{"formula": "Ca4SnGeTe6", "sg": "C2/m", "xc": "r2SCAN", "θD^el [K]": 243.2}
{"formula": "SrCa3Cd4P6", "sg": "Cm", "xc": "PET-OMAD-S (machine-learned potential)", "transverse acoustic velocity vT in polycrystalline form [km s⁻¹]": 2.719, "θD^el [K]": 320.8}
{"formula": "NiAs-type AlAs", "sg": "P63/mmc", "case": "point defect Cu(Al), 8.33% Cu substitution", "xc": "TASK", "density of electronic states g(E) within roughly 0.4 eV on either side of the Fermi level [states/eV per atom]": 0.270}
{"formula": "IrNi4", "case": "(100)-oriented film, ~8 Å slab cut parallel to {310} of the cubic parent structure, with Pt occupying the outermost Ni sites", "xc": "BEEF-vdW", "electron work function [eV]": 5.4}
{"formula": "Ba2RhAuN", "sg": "P4/mmm", "xc": "PBEsol+DMFT", "calculated bandgap [eV]": 0.0}
{"formula": "Pt3Cu4", "sg": "R3", "case": "neutral B interstitial, 28-atom cell, Pt-rich", "xc": "r2SCAN+SOC", "E_f [eV]": 0.4}
{"formula": "InGa5P6", "sg": "P-4m2", "case": "point defect Cu(i)^0, 24-atom supercell, referenced to the pure elements", "xc": "PBEsol", "E_f [eV]": 1.9}
{"formula": "Sr4SeSI4", "sg": "C2/m", "xc": "PET-OMAD-S+D3(BJ) (machine-learned potential)", "V/N [Å^3/atom]": 34}
{"formula": "FeCoGa", "sg": "I4mm", "case": "neutral Ga-on-Co antisite, 27-atom cell", "xc": "PBEsol+DMFT", "largest persistent d-electron local moment in the paramagnet [μ_B]": 1.678, "maximum instantaneous local moment of a d shell [μ_B]": 2.252}
{"formula": "GaScAlN2P", "sg": "Cm", "xc": "PBEsol", "V/N [Å^3/atom]": 15}
{"formula": "H2MnSeO5", "sg": "C2/c", "case": "point defect Bi(Mn), on 1 of 4 sublattice sites", "xc": "PBEsol+DMFT", "remark": "not the ground state", "largest persistent d-electron local moment in the paramagnet [μ_B]": 4.851, "maximum instantaneous local moment of a d shell [μ_B]": 4.866}
{"formula": "Zr6AuAg(100) surface", "sg": "I4/mmm", "case": "6.7-Å-thick slab", "xc": "PBEsol", "calculated bandgap [eV]": 0.0}
{"formula": "Nb4VGa3(101) surface", "sg": "I4/mcm", "case": "6.7-Å-thick slab", "xc": "BEEF-vdW", "calculated bandgap [eV]": 0.0}
{"formula": "Cu2SnCl6", "sg": "R-3", "xc": "rVV10", "G_VRH [GPa]": 9.24, "Young's modulus E in the Hill approximation [GPa]": 24.12, "C11 [GPa]": 46.00, "C12 [GPa]": 18.03, "C13 [GPa]": 8.59}
{"formula": "ZrWMoS6", "case": "freestanding sheet", "xc": "mBEEF", "E_vac − E_CBM [eV]": 6.1}
{"formula": "TaS2", "case": "freestanding sheet", "xc": "MS2", "remark": "doubtful: the cell's symmetry or starting geometry may have kept it from a lower structure", "density of electronic states g(E) within roughly 0.4 eV on either side of the Fermi level [states/eV per atom]": 0.625}
{"formula": "Y5Bi4S", "sg": "I4/m", "xc": "PBEsol", "ΔEf [eV atom⁻¹]": -1.1}
{"formula": "BaCoTe2O8", "sg": "C2/m", "xc": "r2SCAN", "a-axis lattice constant [Å]": 8.484, "b-axis lattice constant [Å]": 5.830, "lattice parameter c [Å]": 7.909, "ρ_calc [g/cm³]": 4.941, "average distance from each atom to its closest neighbor [Å]": 1.917, "conventional unit-cell parameter β [°]": 95.32}
{"formula": "Si2CGe", "sg": "Fmm2", "xc": "TM", "density of electronic states g(E) within roughly 0.2 eV on either side of the Fermi level [states/eV per atom]": 0.062}
{"formula": "ordered Zr0.625Ti0.375N", "sg": "Cmm2", "case": "point defect Hf(Zr) (site 1 of 4), on 1 of 10 sublattice sites", "xc": "optPBE-vdW", "density of electronic states g(E) within roughly 0.4 eV on either side of the Fermi level [states/eV per atom]": 0.392}
{"formula": "Sr5Ge3", "sg": "I4/mcm", "xc": "HSE06", "density of electronic states g(E) within roughly 0.4 eV on either side of the Fermi level [states/eV per atom]": 0.347}
{"formula": "Sr3Fe3Si2SbO14", "sg": "P321", "case": "Mn substituting for Fe, 1 in 6", "xc": "r2SCAN", "remark": "not the ground state", "total magnetization of the cell [μ_B]": 29, "largest on-site spin moment [μ_B]": 3.921}
{"formula": "Sc3As2Se", "sg": "C2/m", "case": "point defect Ge(As), on 1 of 10 sublattice sites", "xc": "r2SCAN", "substitution energy E_sub [eV]": 1.3}
{"formula": "Sr2Au3Al6(10-10) surface", "sg": "P-62m", "case": "20.6-Å-thick slab", "xc": "PBEsol", "calculated bandgap [eV]": 0.0}